Calculated properties

[PBEsol] AsSbSnSr2 in P21/m, no. 11 (remark: doubtful): ε(0) = 17.0
[r²SCAN+D3(BJ)-ATM] ordered Cs1.5Li1.5P in R-3m, no. 166: ε(0) = 14.2
[r2SCAN] Li2Sc2Se3Te in C2, no. 5: ε(0) = 7.8
[r2SCAN] Be2Mg2SeTe3 in R3m, no. 160: ε(0) = 8.0
[r²SCAN+D3(BJ)-ATM] hafnium disulphide in P21/c, no. 14: ε(0) = 20.1 [experiment: HfS2 (CdI2 type, P-3m1): static permittivity 20.5 (in the basal plane, 298 K, infrared reflectance)]
[PBEsol] Ba3O9PbZr2 in P-3m1, no. 164, -2.25% (0001) biaxial strain: ε(0) = 49.8
[r2SCAN] Ac4N2Se3 in C2/m, no. 12 (remark: doubtful: this method may have relaxed the cell to another structure than the given one): ε(0) = 17.2
[r2SCAN] BeInAlTe2Se2 in C2 (remark: doubtful): ε(0) = 9.9
[PBEsol] Ba2Br3H3O3Sr in R3, no. 146, +1% uniaxial strain parallel to [11-20]: ε(0) = 10.0
[LDA] strontium fluorosilicate in Fm-3m, no. 225: ε(0) = 4.1
[PBEsol] AuO2Sc in R-3m, no. 166: ε(0) = 15.0
[PBEsol] Ca5SSe4 in Immm: ε(0) = 12.1